Calculated properties

Task: estimate the an optimally tuned hybrid with spin-orbit coupling result for RbAgS (P-6m2).
Answer: calculated band gap 1.77 eV